First-principles data

Within GGA-PBEsol, KRuO3 in P4/mmm is found to have an enthalpy of formation of -1.25 eV/atom.
tetragonal scheelite BiVO4 in I41/a (+1% uniaxial strain along [001]) was studied in r2SCAN+D3(BJ), where its static k value equals 66.2. As measured, unstrained BiVO4 (monoclinic scheelite) has a static permittivity of 68 (ceramic, at microwave frequency).
Ti2VZn in P4/mmm was studied in PBEsol+DMFT, where its maximum long-time d-shell magnetic moment in the paramagnetic phase equals 0.770 μB, its largest unscreened (instantaneous) d-shell local moment equals 2.052 μB and its quasiparticle mass renormalisation equals 1.443.
NiCoSi2 in P4mm, tetragonal (on the lattice of PtNiSi2) was studied in r²SCAN, where its magnetization M equals 0.22 μB/atom.
Within PET-OMAD-S (machine-learned potential), BiVBaO6 in P312, trigonal is found to have a minimum optical phonon frequency ω_min at the Γ point (imaginary modes negative) of -41.73 cm^-1.
Within r²SCAN, Ti5Mg in P-6m2, hexagonal is found to have an enthalpy of formation of 0.06 eV/atom.
CdHfN2 in I41/amd was studied in GGA-PBEsol, where its volume equals 12.5 A^3/atom.
Within HSE, Al6PdCa in P4/mmm, tetragonal is found to have a bulk modulus K of 80 GPa.